Computed values

Within DFT-r2SCAN, heavily boron-doped silicon (Fd-3m, 3.12% of sites substituted, 1.5×10²¹ cm⁻³) (neutral dopants in a periodic supercell, undoped r2SCAN lattice parameters) is found to have a direction-averaged linear strain of the lattice at zero stress of -0.909 % and a ratio of linear lattice strain to dopant concentration, ε/N of -5.87 Å^3.

Within optB88-vdW//r2SCAN+rVV10, the reaction Mo(CO)6 → Mo(CO)5* + CO at a full inhibitor layer of butylamine (bound by BuNH2 → C4H11N*; 1.7 per nm²) on a-Si3N4 with an areal density of 4.3 per nm² for NH2 and 4.3 per nm² for NH (1.16 nm² supercell) (remark: not checked against measurements; its edge-sharing tetrahedra may be unusually reactive; one patch of a glass that a learned potential made; the reference layer relaxed to a lower form; the slab has a lower form) is found to have a saddle-point energy relative to the isolated reactants of 0.26 eV, a barrier height measured from the adsorbed state of 1.04 eV, a TS energy on the inhibited surface relative to that on the uninhibited surface, each at its best site of -0.17 eV, an energy of the adsorbed products relative to the separated reactants of -0.48 eV and a net reaction energy with reactants and products at infinite separation of -0.16 eV.